## Ga2OTi3 (space group P4132)
DFT-HSE06 results
heat of formation: -1.29 eV atom⁻¹

## Cu2PdPt (110) (space group Fm-3m), slab thickness = 4.2 Å
DFT-r2SCAN results
N(E) within ~0.2 eV of EF: 1.166 states/eV per atom

## TiAu4 (space group I4/m), (100) surface, 6.5 Å film
DFT (LDA) results
N(E) within ~0.2 eV of EF: 0.746 states/eV per atom

## BaScAu (space group P4/nmm), (100) surface, 7.2 Å film
DFT-HSE06 results
computed electronic band gap: 0.00 eV

## La12Ag2AuZn6Al3 (space group C2/m)
r2SCAN+SOC results
remark: doubtful: it includes the strain energy of another functional's geometry
mixing enthalpy with respect to C2/m La4AgZn2Al and C2/m La4AuZn2Al: -1.497 meV atom⁻¹

## Al2Pd (space group Pnma), Li_Pd center, 1-in-8 replacement
DFT-PBEsol results
N(E) within ~0.4 eV of EF: 0.252 states/eV per atom

## alpha′-Ag3In, Ni_Ag center, 16.7% Ni substitution
TM results
N(E) within ~0.4 eV of EF: 0.398 states/eV per atom

## Mn2Na3O6Sb (space group C2/m), Zn_Mn center, 1-in-6 replacement
r2SCAN+rVV10 results
net spin magnetic moment per cell: 5 μ_B
max. atomic spin moment ms: 4.375 μ_B

## titanium aluminium carbide 312 (space group P63/mmc), Sb_Ti center (3-fold site), 1-in-24 replacement
optPBE-vdW results
N(E) within ~0.4 eV of EF: 0.348 states/eV per atom

## As3Ca4La2O2 (101) (space group I4/mmm), slab thickness = 8.9 Å
DFT (LDA) results
computed electronic band gap: 0.00 eV

## Sr5SSe4 (space group I4/mmm), neutral Se vacancy (site 2 of 2), 30-atom cell
DFT-r2SCAN results
net spin magnetic moment per cell: 0.000 μ_B
max. atomic spin moment ms: 0.000 μ_B

## Al2As3In2Sb (space group P3m1), Te_Sb center, 1-in-4 replacement
PET-OMAD-S+D3(BJ) (machine-learned potential) results
substitution energy E_sub: -0.45 eV

## Cu2NiSn4 (space group C2/m)
DFT (LDA) results
remark: doubtful: it includes the strain energy of another functional's geometry
heat of formation: -0.12 eV atom⁻¹

## InSe2Y (space group R3m), neutral In_Se center (3-fold site), 28-site supercell
DFT-r2SCAN results
computed HOMO-LUMO gap: 0.000 eV

## A15 Ta3Si (space group Pm-3n)
WC results
N(E) within ~0.4 eV of EF: 0.941 states/eV per atom

## FeNi8Pt2, (100) surface slab, roughly 12 angstroms thick, using the ordered phase's crystallographic axes
DFT-HSE06 results
computed electronic band gap: 0.00 eV

## Cd4SeTe4Zn (010) (space group Cm), slab thickness = 4.5 Å
MS0 results
IP: 5.56 eV

## AgAuScY, (110) surface slab, thickness ~10 Å, Mg replacing the outermost Ag atoms
DFT-r2SCAN results
work function Φ: 3.84 eV

## InMgN2Ti4 (11-20) (space group P-6m2), slab thickness = 7.6 Å
DFT-r2SCAN results
mean nearest-neighbour distance: 2.247 angstrom
film thickness measured between the outermost atomic centers: 6.450 angstrom
shortest interatomic distance: 1.924 angstrom

## CuMoTi2 (space group P4/mmm), Mn_Ti center, 1-in-16 replacement
DFT-r2SCAN results
unit-cell parameter a: 3.171 angstrom
lattice parameter c: 5.958 angstrom
average bond length at the dopant site (14 nearest neighbors): 2.854 angstrom
per-atom volume change ΔV/V0: -0.619 %

## AlPtRh2 (space group I-4m2), neutral Al_Pt center, 32-site supercell
DFT-r2SCAN results
N(E) within ~0.4 eV of EF: 0.865 states/eV per atom

## Cu5O8Zn (space group I-4m2)
DFT-HSE06 results
N(E) within ~0.4 eV of EF: 0.003 states/eV per atom
max. atomic spin moment ms: 1.089 μ_B

## Si7Sn3 (space group Imm2)
DFT-r2SCAN results
N(E) within ~0.4 eV of EF: 0.082 states/eV per atom

## chalcopyrite copper gallium ditelluride (space group I-42d), Li_Cu center, 1-in-8 replacement
DFT-r2SCAN results
unit-cell parameter a: 6.059 angstrom
lattice parameter c: 12.02 angstrom
average bond length at the dopant site (4 nearest neighbors): 2.668 angstrom
per-atom volume change ΔV/V0: 0.919 %

## GeMnSc (001) (space group P4/nmm), slab thickness = 6.7 Å
PBEsol+DMFT results
max. long-lived d moment (PM state): 2.245 μ_B
largest unscreened (instantaneous) d-shell local moment: 2.787 μ_B

## Ir3PtRh3 (space group R-3)
DFT-HSE06 results
N(E) within ~0.4 eV of EF: 0.830 states/eV per atom

## Bi2In3SbTe9, neutral Bi_In center (site 2 of 2) in a sheet, 30-site supercell
DFT-HSE06 results
computed widest gap in the density of states around EF: 0.892 eV
computed HOMO-LUMO gap: 0.892 eV

## Y8Te (space group P-62m), neutral Xe interstitial, 27-atom cell
r2SCAN+D3(BJ)-ATM+SOC results
N(E) within ~0.4 eV of EF: 1.059 states/eV per atom

## K2Na2SeTe (space group P4mm), S_Te center, 1-in-8 replacement
DFT-r2SCAN results
unit-cell parameter a: 4.866 angstrom
lattice parameter c: 7.940 angstrom
average bond length at the dopant site (9 nearest neighbors): 3.214 angstrom
per-atom volume change ΔV/V0: -1.774 %

## CsZnAs (space group P-6m2), (11-20) surface, 10.6 Å film
r2SCAN+SOC results
EA: 2.02 eV

## Ca2Pd2Ga (space group C2/c), (100) surface, 14.3 Å film
DFT-HSE06 results
computed electronic band gap: 0.00 eV

## BaO9Sr2Ti3 (space group P4/mmm)
PBE0 results
computed widest gap in the density of states around EF: 3.975 eV
computed HOMO-LUMO gap: 3.975 eV